Task: estimate the DD-PBE0 result for a substitutional fluorine impurity (F_O) in low-density (5.24 g cm⁻³) amorphous InGaZnO4 (at an O site originally bonded to Zn at 2.00 Å, In at 2.04 Å, In at 2.05 Å) (remark: a learned potential made the glass; not checked against measurements; one site in one model).
Answer: incorporation energy of ½F2 into the O vacancy (initial charge 0, final charge +1, Fermi energy at the CBM, negative if exothermic) -3.40 eV and incorporation energy of ½F2 into the O vacancy (initial charge +2, final charge +1, Fermi energy at the CBM, negative if exothermic) -4.66 eV

Task: estimate the HSE06 result for N_O in amorphous In-Ga-Zn-O (In:Ga:Zn = 1:1:2) (at an O site originally bonded to Ga at 1.80 Å, Ga at 1.88 Å, Zn at 1.96 Å) (remark: a learned potential made the glass; not checked against measurements, and a related check on crystals missed; one site in one model).
Answer: incorporation energy of ½N2 into the O vacancy (initial charge 0, final charge -1, Fermi energy at the CBM, negative if exothermic) -0.41 eV and incorporation energy of ½N2 into the O vacancy (initial charge +2, final charge -1, Fermi energy at the CBM, negative if exothermic) -0.53 eV